Computed values

crystal & symmetry & case & method & remark & result & observed \\
\hline
Ge2HfNbO6 & No. 107 & pressure: 6 GPa & MS2 & - & electronic density of states near the Fermi level (within about 0.2 eV) 0.260 states/eV per atom & - \\
ordered Ni$_2$Ge$_{0.75}$Si$_{0.25}$ & #44 & at 3 GPa & DFT-PBEsol & - & average volume per atom 11.1 Å³ per atom & - \\
ordered MoS$_{0.25}$Se$_{0.25}$Te$_{1.5}$ & #156 & +3% biaxial strain in the (10-10) plane, other dimensions held & rev-vdW-DF2 & - & calculated energy gap 0.00 eV & - \\
2H-Si$_{0.5}$Ge$_{0.5}$ & - & - & DFT-PBE & - & average volume per atom 21.9 Å³ per atom & - \\
YSc$_2$InN$_4$ & #160 & - & DFT-PBE & - & unit-cell parameter a 3.316 Å; unit cell dimension c 32.00 Å; density ρ 5.717 g/cm³; ⟨d$_{NN}$⟩ 2.312 Å; smallest first-neighbour distance of nitrogen 2.266 Å; distance from nitrogen to the furthest atom in its first coordination sphere 2.387 Å & - \\
NbMoO$_5$ & #38 & on the lattice of VMoO5 & DFT-HSE06 & - & total magnetic moment per atom 0.10 μB per atom & - \\
Cu3GaN & Pm-3m & - & DFT-PBEsol & without LO-TO splitting & highest phonon wavenumber at q = 0 (without LO–TO splitting) 520 cm^-1 & - \\
Al2SeS & P-6m2 & - & r2SCAN+rVV10 & - & hole effective mass (harmonic mean over directions) 0.529 m_0 & - \\
ordered CuIn$_{0.75}$Al$_{0.25}$O$_2$ & #10 & at 4 GPa & DFT-r2SCAN & - & unit-cell parameter a 5.499 Å; lattice parameter b 3.142 Å; unit cell dimension c 11.63 Å; density ρ 6.296 g/cm³; ⟨d$_{NN}$⟩ 1.894 Å; smallest first-neighbour distance of oxygen 1.828 Å & - \\
Mg$_2$LaTaO$_6$ & #123 & - & SevenNet-l3i5 (machine-learned potential) & - & average volume per atom 15.2 Å³ per atom & - \\
CaIrO3-type Ga2O3 & Cmcm & - & PBE0@PBE & - & calculated direct band gap 3.440 eV & Ga2O3 (β, C2/m): smallest direct gap = 4.9 eV (ARPES) \\
CoNi$_3$Si$_8$ & #12 & -2% biaxial strain in the (100) plane & CHGNet 0.3.0 (machine-learned potential) & - & average volume per atom 12.9 Å³ per atom & - \\